DFT results

a mean-field microkinetic model on optB88-vdW//rev-vdW-DF2 (worse than guessing on published processes) gives ABC-type thermal ALD of Mo on Mo(110) (A = MoF6, B = CH3CH2I, C = H2) (doses: 10 Pa for 2 s then 100 Pa for 10 s then 100 Pa for 10 s, with 5 s purges) (remark: this model missed its lab check; no growth of Mo; that may be false, as this functional puts deposition too far uphill) a net Mo deposition per ALD cycle at 100 °C of 0.00 atoms/nm² and a net Mo deposition per ALD cycle at 200 °C of 0.00 atoms/nm². a mean-field microkinetic model on optB88-vdW//rev-vdW-DF2 (worse than guessing on published processes) gives the MoSi2 film grown by thermal ALD from sequential MoCl4 and SiH4 exposures, in that order, on Si-terminated tetragonal-phase MoSi2(112) (doses: 10 Pa for 2 s then 100 Pa for 10 s, with 5 s purges) (remark: this model missed its lab check; some by-products' volatility is assumed; saturation is unsure, as dense layers rebuild the surface; no growth of MoSi2, with solid MoCl2 favoured; that may be false, as this functional puts deposition too far uphill) a net Mo deposition per ALD cycle at 100 °C of 0.00 atoms/nm², a net Si deposition per ALD cycle at 100 °C of 0.00 atoms/nm², a net Mo deposition per ALD cycle at 200 °C of 0.00 atoms/nm² and a net Si deposition per ALD cycle at 200 °C of 0.00 atoms/nm².